DFT results

crystal; symmetry; system; theory; remark; density of states within about 0.4 eV of the Fermi level [states/eV per atom]
ScZr2Al3; Imma, no. 74; -; r2SCAN+SOC; -; 0.703
Au5CuBi; P4/mmm, no. 123; Ni-on-Cu substitution, 1 in 4; DFT-r2SCAN; -; 0.401
PdAl4Si; I41/amd; neutral Si vacancy, 48-atom cell; BEEF-vdW; -; 0.298
HfMoCN; P31m, no. 157; Bi-on-Mo substitution (3-fold site), 1 in 9; r2SCAN+SOC; -; 0.301
Ti6N; P-31m, no. 162; neutral interstitial Ti, 28-atom cell; SG4; -; 0.974
Mo3Al8; C2/m, no. 12; -; vdW-DF2; -; 0.196
ZrRhZnIn; F-43m, no. 216; neutral vacant Zn site, 32-atom cell; AM05; -; 0.518
MgAu14Cu; P4/mmm; Ag substituting for Au (site 4 of 5), 1 in 28; DFT-HSE06; -; 0.246
HfZrBiSb; P-3m1; Ge substituting for Sb (next to 6 Zr), 1 in 8; r2SCAN+SOC; -; 0.389
Si3C; Cmcm, no. 63; -; DFT-r2SCAN; -; 0.090
La2PdZn; P21/m; Al substituting for Zn, 1 in 8; HISS; -; 0.701
Ru7Rh5; P-6m2; Ag substituting for Rh (next to 12 Rh), 20% Ag; DFT-r2SCAN; -; 0.966
ZrBi; P213; (001) surface, 8.6 Å film; DFT (LDA); -; 0.725
Ta2Ru; Fmmm, no. 69; -; DFT-PBEsol; doubtful: the average over energy may be far from the value at the Fermi level itself, and can even change the other way; 0.798
BaGa4Al3; P4/mmm, no. 123; Hg-on-Al substitution (8-fold site), 1 in 12; r2SCAN+SOC; -; 0.275
In3Au3PdSn2; P3m1, no. 156; neutral vacant In site (6-fold site), 36-atom cell; r2SCAN-L; -; 0.382